We ran optB88-vdW//rev-vdW-DF2 on the dissociation of adsorbed SiH4 into adsorbed SiH3 and H on Cl-precovered Mo(110) (5.3 Cl atoms per nm²) (1.12 nm² of surface per periodic cell) (remark: not checked against measurements; the layer rearranges into a higher form than its reference, and a lower one may exist; it may split as it lands) and found that its ΔE of reaction with adsorbates at infinite separation is -0.47 eV.
When the reaction O2* → 2 O* on Ru(0001) precovered with 2.9 C2H5 per nm² (1.02 nm² cell) is calculated with rev-vdW-DF2 (remark: not checked against measurements; an adsorbed state may be short-lived; it may split as it lands; the search may have missed a lower arrangement of the layer), the ΔE of reaction with adsorbates at infinite separation is -3.80 eV.
When the reaction Hf(NEtMe)4 → C12H31HfN4* + H* (by C-H scission; Hf(NEtMe)4 = tetrakis(ethylmethylamido)hafnium) at a full inhibitor layer of 3-hexyne (bound by hexyne → C6H9* + ½ H2; 2.7 per nm²) on clean (111) facet of Cu (cell footprint 1.48 nm²) is calculated with r²SCAN+rVV10 (remark: not checked against measurements; a product has no bond to the surface, and might desorb; the inhibitors move aside, over an unknown barrier), the E(adsorbed products) − E(separated reactants) is 0.60 eV.
We ran r²SCAN+rVV10 on the etch step (*N)2(*NH)Zr(NH2) + HF(g) → (*N)2(*NH)ZrF + NH3(g) (HF replacing NH2; Zr in place of the reacting Si atom; the site also has a dative bond to *NH) on β-Si3N4(0001) with 6.0 NH2 and 6.0 NH per nm² (1.50 nm² cell) (remark: not checked against measurements) and found that its ΔE_rxn with reactants and products at infinite separation is -1.42 eV, its reaction energy ΔE_r (free reactants to adsorbed products, desorption excluded) is -1.88 eV and its desorption energy of the gas-phase product is 0.46 eV.
When CHCHO* dissociation to C2H2* + O* at the (111) surface of platinum is calculated with r²SCAN+rVV10//rev-vdW-DF2 (remark: not checked against measurements), the ΔE of reaction with adsorbates at infinite separation is 0.22 eV.
We ran ωB97M-V//r²SCAN+rVV10 on the reaction N-H* + SiMe3(NMe2) → N-SiMe3* + HNMe2 (SiMe3(NMe2) = (dimethylamino)trimethylsilane) on α-cristobalite SiO2(101) with a surface NH2 density of 4.9 nm⁻² (cell footprint 1.63 nm²) (remark: not checked against measurements; the slab has a lower form; the surface is metastable, as it has a lower form) and found that its E(adsorbed products) − E(separated reactants) is -0.89 eV, its reaction energy between isolated reactants and isolated products is -0.45 eV and its product desorption energy is 0.43 eV.
When the reaction PH3(g) → PH2* + H* (dissociative adsorption; PH2 goes to the Si atom and H to the C atom) at the two atoms of one dimer (bare Si and bare C) on 2×1 reconstruction of the clean Si(001) surface (cell cross-section 2.36 nm² parallel to the surface) is calculated with r²SCAN+rVV10 (remark: not checked against measurements), the reaction energy ΔE, separated reactants → product is -2.47 eV.
We ran r²SCAN+rVV10 on the reaction Mo(PhEt)2 → C16H19Mo* + H* (by C-H scission, on the surface's metal atoms; Mo(PhEt)2 = bis(ethylbenzene)molybdenum) at a full inhibitor layer of bis(dimethylamino)dimethylsilane (bound by SiMe2(NMe2)2 → SiC4H12N* + C2H6N*; 1.1 per nm²), less one molecule per cell, on bare TiN(100) surface (cell footprint 1.78 nm²) (remark: not checked against measurements; a structure isn't fully relaxed) and found that its E(adsorbed products) − E(separated reactants) is -2.44 eV.
When ligand loss from Ta(N(CH3)2)4* to give Ta(N(CH3)2)3* and N(CH3)2* on aluminum-terminated Al3Ta(110) is calculated with rev-vdW-DF2 (remark: this method puts whole depositions too far uphill), the ΔE of reaction with adsorbates at infinite separation is -1.02 eV.
When the reaction C2H4* → CH2CH* + H* on Ir(111) precovered with 7.8 CH per nm² (1.03 nm² cell) is calculated with rev-vdW-DF2 (remark: not checked against measurements), the ΔE of reaction with adsorbates at infinite separation is 0.02 eV.
We ran optB88-vdW//r²SCAN+rVV10 on the reaction [C4H9S]* + Hf(MeCp)2Me2 → Me* + [C4H9S]Hf(MeCp)2Me (Hf(MeCp)2Me2 = dimethylbis(methylcyclopentadienyl)hafnium) at a full inhibitor layer of butanethiol (bound by BuSH + OH* → C4H9S* + H2O; 3.3 per nm²) on amorphous HfO2 with 6.7 OH per nm² (1.19 nm² cell) (remark: not checked against measurements; in the adsorbed product the ligand only bridges to the surface; one patch of a glass that a learned potential made) and found that its E(adsorbed products) − E(separated reactants) is 0.26 eV.
When *CH2NH → *CHNH + *H on t-MoSi2(112) (tetragonal phase, Si-terminated) is calculated with r²SCAN+rVV10//rev-vdW-DF2 (remark: not checked against measurements), the ΔE of reaction with adsorbates at infinite separation is 0.33 eV.